DFT results

compound & space group & method & result \\
\hline
MnCrTaTi & #216 & r2SCAN meta-GGA & absorption of a small sphere in water (400 to 700 nm) 8.0 μm²/μm³; absorption of a small sphere in water (700 to 1350 nm) 6.2 μm²/μm³ \\
ReSrH9 & #194 & r2SCAN meta-GGA & computed least direct gap 4.15 eV; computed band gap with spin-orbit coupling 3.88 eV \\